Compound; Space group; System; measured; Functional; Remark; Result
InGaAl2N4; I-42m; -2.4% biaxial strain in the (001) plane; -; PBEsol on HSE06 bands + SOC; -; "orientation-averaged electron mobility at room temperature 815.2 cm2/V·s; mean mobility of electrons parallel to the strained plane at room temperature 831.9 cm2/V·s; electron mobility perpendicular to the strained plane at room temperature 781.8 cm2/V·s; Tr(μ_h)/3 at room temperature 51.17 cm2/V·s; average hole mobility in the strained plane at room temperature 53.83 cm2/V·s; out-of-plane hole mobility at room temperature (normal to the strain plane) 45.84 cm2/V·s"
Al2S3; Imm2; -; -; PBEsol on HSE06 bands + SOC; -; "orientation-averaged electron mobility at room temperature 108.5 cm2/V·s; Tr(μ_h)/3 at room temperature 11.85 cm2/V·s"
rhombohedral BeSe2Zn; #160; +3% uniaxial strain along [0001]; -; PBEsol on HSE06 bands + SOC; doubtful; "orientation-averaged electron mobility at room temperature 511.1 cm2/V·s; μ_n (∥ stress, 300 K) 580.1 cm2/V·s; average electron mobility perpendicular to the stress at room temperature 476.7 cm2/V·s; Tr(μ_h)/3 at room temperature 119.0 cm2/V·s; μ_p (∥ stress, 300 K) 43.27 cm2/V·s; μ_p (⊥ stress, avg., 300 K) 156.9 cm2/V·s"
tetragonal SiS2; I-42d; -3% uniaxial strain along [001]; -; PBEsol on HSE06 bands + SOC; -; "orientation-averaged electron mobility at room temperature 121.0 cm2/V·s; μ_n (∥ stress, 300 K) 152.1 cm2/V·s; average electron mobility perpendicular to the stress at room temperature 105.5 cm2/V·s; Tr(μ_h)/3 at room temperature 24.18 cm2/V·s; μ_p (∥ stress, 300 K) 25.37 cm2/V·s; μ_p (⊥ stress, avg., 300 K) 23.59 cm2/V·s"
trigonal Al3AsP2; #156; -; -; PBEsol on HSE06 bands + SOC; -; "orientation-averaged electron mobility at room temperature 496.6 cm2/V·s; μ_n (⊥ c, T = 300 K) 500.4 cm2/V·s; μ_e along c at room temperature 489.0 cm2/V·s; Tr(μ_h)/3 at room temperature 147.7 cm2/V·s; μ_h (⊥ c, 300 K) 210.2 cm2/V·s; μ_h (∥ c, 300 K) 22.66 cm2/V·s"
half-Heusler HfPdSn; #216; -; -; PBEsol on HSE06 bands + SOC; -; "orientation-averaged electron mobility at room temperature 224.2 cm2/V·s; Tr(μ_h)/3 at room temperature 114.8 cm2/V·s"
h-BN; P63/mmc; -; electron mobility = 50 cm²/(V s) (hexagonal), hole mobility = 20 cm²/(V s) (hexagonal (h-BN)); PBEsol on HSE06 bands + SOC; -; "orientation-averaged electron mobility at room temperature 51.82 cm2/V·s; μ_n (⊥ c, T = 300 K) 73.85 cm2/V·s; μ_e along c at room temperature 7.762 cm2/V·s; Tr(μ_h)/3 at room temperature 85.43 cm2/V·s; μ_h (⊥ c, 300 K) 116.3 cm2/V·s; μ_h (∥ c, 300 K) 23.58 cm2/V·s"
SrSbH; R3m; -; -; PBEsol on HSE06 bands + SOC; -; "orientation-averaged electron mobility at room temperature 77.34 cm2/V·s; μ_n (⊥ c, T = 300 K) 71.08 cm2/V·s; μ_e along c at room temperature 89.87 cm2/V·s; Tr(μ_h)/3 at room temperature 217.1 cm2/V·s; μ_h (⊥ c, 300 K) 249.2 cm2/V·s; μ_h (∥ c, 300 K) 153.0 cm2/V·s"